DFT results

* triclinic K₂S₂O₈ (KPS) (space group P1̄): DFT-r2SCAN elastic constant (C45) -6.2 GPa, elastic constant (C46) -2.0 GPa, elastic constant (C56) 2.1 GPa
* orthorhombic Sn₂CrSrF₈ (space group Pmmm): r2SCAN+U Neel temperature 2.6 K, mean field temperature 5.1 K, Curie Weiss temperature 0.32 K, magnon bandwidth 1.0 meV, fastest magnon speed 0.26 km/s, slowest magnon speed 0.06 km/s
* orthorhombic MnLuCsO₃ (space group Cmcm): r2SCAN+U shifted to the HSE06 gap onset of direct absorption at 1 per μm 3.42 eV, theoretical onset above band gap 0.46 eV, onset of direct absorption at 10 per μm 5.12 eV, direct absorption at 589 nm 0.00 per μm, efficiency of an ideal solar cell 0.5 μm thick by direct absorption 1.5 %
* tetragonal Ca₂Rb₂AsP (space group P4mm): r2SCAN+rVV10 electron effective mass 0.29 m_e
* monoclinic Mn₅Te₄O₁₂Cl₂ (space group P2₁/c): r2SCAN+U+rVV10 Curie Weiss temperature -78 K
* tetragonal Ga₂Ta₂Hf (space group P4/mbm): DFT-r2SCAN electrons per atom (filled shells, Ga 4p) 2.4, band centre from the Fermi level (filled shells, Ga 4p) -3.04 eV
* rhombohedral Tm₃SmLi₄Te₈ (space group R3̄m): r2SCAN+rVV10 distance to the next valence band 0.00 eV
* trigonal PuAg₂Cs₃Br₉ (space group P3̄m1): r2SCAN+U nearest neighbours (Ag–Br) 2.71 Å, nearest neighbours (Pu–Br) 2.82 Å, nearest neighbours (Cs–Br) 3.80 Å
* rhombohedral Pt₆Sr₂BSb (space group R3̄m): DFT-r2SCAN mean Bader basin volume (Sr) 17.7 Å³, mean Bader basin volume (Pt) 22.1 Å³, mean Bader basin volume (B) 5.4 Å³, mean Bader basin volume (Sb) 20.2 Å³
* cubic Ga₂Ca₆N (space group Fm3̄m): DFT-r2SCAN permittivity at 633 nm (ε1) 4.3, permittivity at 633 nm (ε2) 15
* tetragonal Sn₃Nb₄ (space group I4/mmm): DFT-r2SCAN formation energy -0.15 eV/atom
* ZrZn11Al (space group C2/m): DFT-r2SCAN shear modulus 63.4 GPa, Young's modulus 158 GPa, Poisson ratio 0.25, density 7.26 g/cm³, hydrostatic bulk modulus 104 GPa, universal anisotropy index 0.29
* Sr2Ni3PtSn4 (space group P-4m2): DFT-r2SCAN interband ε2 (0.5 eV) 85, interband ε2 (0.75 eV) 52, interband ε2 (1 eV) 28, interband ε2 (1.25 eV) 19, interband ε2 (1.5 eV) 16, interband ε2 (2 eV) 10
* rhombohedral NpLa₃Rb₄Se₈ (space group R3̄m): r2SCAN+rVV10 formation energy -2.01 eV/atom
* trigonal PuCd₂Cs₃Cl₉ (space group P3̄m1): r2SCAN+U sizes of spin moments (with spin-orbit coupling, Pu) 4.96 μB
* PbAl(OH)2F3 (space group P-1): r2SCAN+rVV10 electron mass (at 4° from the normal to the bc plane) 0.75 m_e, electron mass (at 8° from b) 0.80 m_e, electron mass (at 8° from the normal to the ab plane) 1.9 m_e